First-principles data

According to ωB97M-V//r²SCAN+rVV10, trimethylgallium adsorbed on a full inhibitor layer of (dimethylamino)trimethylsilane (bound by SiMe3(NMe2) + H* → SiC3H9* + C2H7N; 2.7 per nm²), less one molecule per cell, on amorphous Al2O3 with 7.2×10¹⁴ OH/cm² (surface cell area 1.11 nm²) (remark: not checked against measurements; one patch of a glass that a learned potential made; the slab has a lower form) has a molecular adsorption energy (negative if bound) of -1.31 eV.
According to harmonic transition-state theory on optB88-vdW//rev-vdW-DF2, the reaction Co(CH3C(CH2)CH3)Cl* → CoCl* + CH3C(CH2)CH3* on Al/Co-terminated CoAl(110) (remark: the same calculation in rev-vdW-DF2 missed its lab check on barriers; the program warned about an electronic state; the saddle has no imaginary mode on a rigid slab) has a log10 of the backward rate constant in s⁻¹ (300 °C, per site at unit coverages) of 3.9.
According to PBEsol ΔSCF on r²SCAN+rVV10 geometries, an I atom (bonded to 3 Cu of the surface; one of 2 alike) of intact adsorbed SiH2I2 on bare Cu(111) (coverage 1.14 per nm²) (remark: its lab check passed, but had no case like this; partly dissociated, with a bond stretched by over 18%; at best metastable, as a reacted form is lower) has a core-level I 3d5/2 binding energy (from the Fermi level, calibrated to one measured line) of 619.70 eV.
According to HSE06 on r²SCAN geometries, a Zn atom (bonded to 5 O; 3.08 Å from the defect) at an O vacancy holding one H (charge +1; as H on metal; the missing O was bonded to 1 In, 1 Ga and 2 Zn; nearest metals Ga at 2.0 Å, Zn at 2.2 Å, Zn at 2.4 Å, In at 3.0 Å and Ga at 3.1 Å) in glassy InGaZnO4 (remark: such values missed their lab check; a learned potential made the glass; the sign means little, as η is near 1) has a quadrupole coupling C_Q of ⁶⁷Zn of -14.8 MHz.
According to ωB97M-V//ωB97X-D3(BJ), loss of NH2⁺ from gaseous B(NH2)2⁺ to leave neutral B(NH2) (remark: not checked against measurements) has a dissociation energy at 0 K of 9.27 eV.
At the PBEsol ΔSCF on r²SCAN+rVV10 geometries level, a C atom (bonded to 2 H and 2 C; one of 2 alike) of intact adsorbed BuNH2 on Si(100)-(2×1) with two Cl atoms per dimer, one at each end (coverage 0.85 × 10¹⁴ cm⁻²) shows a core-level C 1s binding energy (from the vacuum level of the adsorbate-free surface, calibrated to one measured line) of 290.81 eV.
At the LAK on r²SCAN geometries level, an H atom (neighbours Ga at 1.62 Å (which has 4 O), Ga at 2.13 Å (3 O); nearest O at 2.60 and 2.74 Å) at an O vacancy holding one H (charge 0; as H on metal; the missing O was bonded to 3 Ga; nearest metals Ga at 1.8 Å, Ga at 2.0 Å, Ga at 2.2 Å, Ga at 3.2 Å and Ga at 3.3 Å) in glassy Ga2O3 (remark: not checked against measurements; a learned potential made the glass; this form is never the stable one in HSE06) shows an isotropic ¹H hyperfine coupling of 32.2 MHz, a principal ¹H hyperfine value (smallest in size) of 22.2 MHz, a principal ¹H hyperfine value (middle in size) of 23.9 MHz and a principal ¹H hyperfine value (largest in size) of 50.5 MHz.
According to r²SCAN, an In atom (bonded to 5 O at 2.07 to 2.20 Å) in amorphous oxide with a metal composition of In:Ga:Zn = 4:2:3 (quenched, defect-free, sample ID 2) (remark: such values missed their lab check, which had only other elements; a learned potential made the glass) has a quadrupole coupling C_Q of ¹¹⁵In of -172 MHz and a field-gradient asymmetry η of 0.66.
At the r²SCAN+rVV10 level, tetragonal (P42/nmc) Hf0.5Zr0.5O2 with Pb on 3.12% of the cation sites and compensating vacancies on 1.56% of the O sites (stress-free, one quasi-random Zr16Hf15PbO63 cell) shows a mean Bader charge of Pb of 1.36 e, a mean Bader charge of Hf of 2.73 e, a mean Bader charge of Zr of 2.70 e and a mean Bader charge of O of -1.36 e.
According to DD-RSH-CAM, Cu on Ti's site in tetragonal BaTiO3 [P4mm] (remark: the perfect host is probably unstable at 0 K; less sure for a partly filled d or f shell; a charge may not be stable; this method missed its lab check) has a transition level above valence band (-2/-3) of 4.09 eV and a transition level below conduction band (-2/-3) of 0.27 eV.
At the PBEsol at r²SCAN's lattice level, a H interstitial adjacent to a Zr vacancy (H_i–V_Zr) in monoclinic ZrO2 (charge -3, C1 symmetry, local vibrational mode: the highest of 2, mainly a stretch of O-H) (remark: the structure may be metastable in r2SCAN; rough, as the stretch pulls hard on its neighbours) shows a harmonic wavenumber of 3029 cm-1.
According to ωB97M(2) with measured sublimation enthalpies and rev-vdW-DF2's formation energy of the solid, the reaction MoF5(g) + 13/2 SiH2Cl2(g) → MoSi2(s) + 13/4 SiCl4(g) + 5/4 SiF4(g) + 13/2 H2(g) (remark: the same calculation in ωB97M-V missed its lab check) has a reaction enthalpy at 298 K of -8.91 eV.
At the r²SCAN+rVV10 level, the band of the rock of NH2 bonded to Hf and N (mixed with the twist of NH2 bonded to Hf and N; one mode per cell) at the reacting site after the step O-HfCl3* + N2H4 → O-HfCl2(NHNH2)* + HCl (earlier: HfCl4 binds at O-H and loses Cl as HCl) on α-cristobalite SiO2(101) surface with 4.9 single silanol groups per nm² (1.6 nm² surface cell) (remark: not checked against measurements; the product may have lower forms) shows an infrared intensity (per cell, field normal to the surface) of 5.2 km/mol.
At the RPBE//rev-vdW-DF2 level, the adsorbed NHNH species on the N-terminated (10-11) facet of ε-phase TaN (remark: the same calculation in rev-vdW-DF2 missed its lab check on binding energies) shows a harmonic free energy of adsorption at 10 Pa (200 °C) of -2.25 eV, a harmonic free energy of adsorption at 10 Pa (300 °C) of -1.98 eV and a harmonic free energy of adsorption at 10 Pa (400 °C) of -1.72 eV.
According to r²SCAN, the Ni adatom on Al/Ni-terminated D513 Ni2Al3(11-20) (ideal truncation of the bulk crystal) (remark: this method missed its lab check on pure metals' adatoms; uses lower magnetic states in which it wasn't relaxed; this ideal face wouldn't be stable in equilibrium) has a migration barrier (along [001]) of 2.31 eV, an activation energy of diffusion, formation plus migration (along [001], stoichiometric crystal at 300 °C) of 2.61 eV, a migration barrier counted from the lowest metastable state on its path (along [001]) of 0.12 eV, a migration barrier (across [001]) of 2.45 eV and an activation energy of diffusion, formation plus migration (across [001], stoichiometric crystal at 300 °C) of 2.75 eV.
At the HSE06-D3(BJ)//r²SCAN+rVV10 level, the reaction HfBr3* + F* + HBr(g) → HfBr4* + HF(g) at a top Hf atom (originally bonded to 6 F) on amorphous HfF4 (1.39 nm² cell) (remark: not checked against measurements; a state may be metastable; one site of one small amorphous model) shows a reaction energy of the ligand's uptake of 0.72 eV.
At the HSE06 on r²SCAN geometries level, an O atom (bonded to 2 Ga and 1 Zn; 3.35 Å from the defect) at an O vacancy (charge +2; the missing O was bonded to 1 In, 1 Ga and 1 Zn; nearest metals Zn at 2.4 Å, In at 2.9 Å, Ga at 3.2 Å, Ga at 3.3 Å and Ga at 3.4 Å) in amorphous oxide with a metal composition of In:Ga:Zn = 1:3:2 (remark: such values missed their lab check; a learned potential made the glass) shows a quadrupole coupling C_Q of ¹⁷O of 6.75 MHz.
According to RPBE, off-center O_Pt in Pt2 Si1 [I4/mmm] (remark: not checked against measurements) has a formation energy relative to that of O's most stable site (extreme Pt-rich limit, where a native defect costs no energy) of 0.00 eV, a formation energy relative to that of O's most stable site (extreme Si-rich limit, where a native defect costs no energy) of 0.00 eV and a formation energy relative to that of O's most stable site (chemical potentials midway between their two extremes) of 0.00 eV.
At the r²SCAN+rVV10 level, EtOH adsorbed on fluorinated monoclinic HfO2(001), with 7.6 bridging F per nm² (associative (non-dissociative) adsorption at 0.95 nm⁻²) (remark: one of several forms of this termination; the surface is metastable, as it has a lower form) shows a deformation energy of the surface of 0.31 eV, a deformation energy of the adsorbate of 0.05 eV, an interaction energy of the deformed adsorbate and surface of -1.96 eV and a nonlocal dispersion term of the adsorption energy of -0.27 eV.
At the r²SCAN level, an O atom (bonded to 3 In; 3.86 Å from the defect) at an O vacancy (charge 0; the missing O was bonded to 3 In; nearest metals In at 1.9 Å, In at 2.4 Å, In at 3.1 Å, In at 3.7 Å and In at 3.8 Å) in amorphous In2O3 (remark: not checked against measurements; a learned potential made the glass; the structure isn't a minimum in HSE06; it may ionize in a larger cell; includes a lasting rearrangement of the glass; with the core hole its sign may differ) shows an initial-state O 1s binding-energy shift (relative to its element's mean in the defect-free film) of -0.33 eV and an initial-state O 1s binding-energy shift (relative to the same atom without the defect) of -0.31 eV.
According to r²SCAN+rVV10, a free-standing (-111) film of 6 cation layers cut from monoclinic (P21/c) HfO2 (bare, doped with 1 La for Hf and 1 interstitial H per 44 Å² cell, dopants in the second cation layer) (remark: this method missed its lab check) has a segregation energy from the film's middle (negative if favorable) of -0.090 eV per La.
At the ωB97M-V/C-PCM//B3LYP-D4 level, the forward reaction of the aqueous equilibrium Si(NH2)3(N(CH3)(SiH3)) + H2O ⇌ SiH3(NHCH3) + Si(OH)(NH2)3 (pure water as a continuum only, non-dissociated solutes at 1 mol/L) (remark: checked against only a few measurements) shows a Gibbs energy of reaction at 25 °C of -50.6 kJ/mol.
According to GGA-PBEsol, wurtzite GaN with B on 16.7% of the cation sites ((0001) film at +2% biaxial strain, one quasi-random Ga40B8N48 cell, uniform polarization reversal through the layered hexagonal structure) (remark: the same calculation in r2SCAN+rVV10 missed its lab check; real films switch at far lower fields) has an intrinsic coercive field from the path's steepest slope (forward) of 36.2 MV/cm and an intrinsic coercive field from the path's steepest slope (backward) of 35.6 MV/cm.
According to ωB97M-V//ωB97X-D3(BJ), the pre-reactive complex for MoCl5 + Si(OH)(NH2)3 → Mo(OSi(NH2)3)Cl4 + HCl (gas phase) (doublet; second reactant: a molecular model of a silanol on nitride; surface modeled: silicon nitride) (remark: not checked against measurements) has an enthalpy at 298 K relative to the separated reactants of -78.8 kJ/mol.
According to r²SCAN, an In atom (with a share of the trapped electrons; neighbours O at 2.08, 2.20 and 2.32 Å; nearest metal In at 3.14 Å; 1.65 Å from the defect) at an O vacancy (charge 0; the missing O was bonded to 2 In and 1 Ga; nearest metals In at 1.7 Å, In at 1.8 Å, Ga at 2.4 Å, In at 3.0 Å and Ga at 3.4 Å) in amorphous oxide with a metal composition of In:Ga:Zn = 3:2:1 (remark: such values missed their lab check, which had only other elements; a learned potential made the glass) has a quadrupole coupling C_Q of ¹¹⁵In of -334 MHz and a field-gradient asymmetry η of 0.89.
At the ωB97M-V/SMD//B3LYP-D4 level, the first transition state in the aqueous cleavage of the Si-Ge bond of Si(OSiH3)(GeH3)2-GeH3 (a cluster model of SiGe under its native oxide) by HF2⁻ (3 further explicit waters, etchant at 1 mol/L, associative path; at this point: Si-F forms and 2 H transfers) shows a Si-Ge Wiberg bond order (bond to the leaving group) of 0.96, an intrinsic atomic orbital charge on the central Si of 0.60 e, an intrinsic atomic orbital charge on the leaving Ge of 0.23 e and a Si-F Wiberg bond order (forming bond) of 0.09.
According to r²SCAN on PBEsol geometries, the tungsten vacancy at the edge dislocation with b = 1/2⟨111⟩ in W [Im-3m] (b = 1/2⟨111⟩, line direction ⟨112⟩, slip plane (110), defect spacing of 7.7 Å along the line) (remark: this method missed its lab check) has a binding energy to the dislocation (positive if they attract) of 2.53 eV.
According to PBE0-D3(BJ), gaseous VBr has a dipole moment of 4.63 D, a HOMO energy of -5.65 eV, a calculated HOMO-LUMO gap of 3.22 eV, a zero-point energy of 1.8 kJ/mol, a standard entropy at 298 K of 266 J/(mol K) and a harmonic wavenumber of the strongest infrared band of 305 cm-1.
According to scalar-relativistic Hartree-Fock, the krypton–tantalum neutral-atom pair in isolation (collision treated classically, repulsive wall only, lowest state found, as a function of relative translational energy) (remark: not checked against measurements) has a momentum-transfer cross section (at 100 eV) of 5.25 Å², a momentum-transfer cross section (at 300 eV) of 3.25 Å², a momentum-transfer cross section (at 1000 eV) of 1.78 Å² and a momentum-transfer cross section (at 3000 eV) of 0.989 Å².
According to optB88-vdW//rev-vdW-DF2, the reaction Co(acac)3(g) + 2 SiCl4(g) + 5/2 H2(g) → CoSi2(s) + 2 CH2CO(g) + 7/2 C2H4(g) + 4 CO(g) + 8 HCl(g) (acac: acetylacetonate) (remark: this method missed its lab check, putting depositions too far uphill) has an electronic reaction energy of 15.92 eV, a reaction free energy with each gas at 1 bar (200 °C) of 5.60 eV, a reaction free energy with each gas at 1 bar (300 °C) of 3.67 eV and a reaction free energy with each gas at 1 bar (400 °C) of 1.77 eV.
According to r²SCAN, the (112) surface of Si2 W1 [I4/mmm] (W atom 0.87 Å below the outermost atom of a relaxed 15.7 Å thick C11b slab, (1×1) surface unit cell, cleaved between layers 0.67 Å apart, silicon-terminated top and bottom) has an outward displacement from the bulk site of -0.10 Å, a lateral displacement from the bulk site of 0.09 Å, a Bader charge of 0.20 e and a shortest W-Si distance of 2.472 Å.
According to detailed balance with unit sticking on r²SCAN+rVV10//rev-vdW-DF2, C2H2 adsorbed on Al/Rh-terminated RhAl(110) (remark: the same calculation in rev-vdW-DF2 missed its lab check on binding energies) has a log10 of the desorption rate constant in s⁻¹ (200 °C) of -10.8, a log10 of the desorption rate constant in s⁻¹ (300 °C) of -6.0 and a log10 of the desorption rate constant in s⁻¹ (400 °C) of -2.6.